- hydrogenated amorphous silicon carbonitride (SiCN:H) with 39% H (modelled as Si36N22C28H54), reaction Si-C + H2 → Si-H + H-C of one molecule with one Si-C bond, at one 1.89 Å bond picked for a low product, with the attacked Si bonded to 1 H, 1 N and 2 C, and the leaving C to 1 H and 3 Si at angles of 90°, 110° and 146° to the bond, with the molecule beside it, before it reacts: r²SCAN+rVV10 (remark: the glass is a bond-switching model) distance from the attacked Si to the leaving C 1.89 Å, distance from the attacked Si to the molecule's attacking H 4.25 Å, distance from the molecule's attacking H to the transferred H 0.75 Å, distance from the leaving C to the transferred H 3.56 Å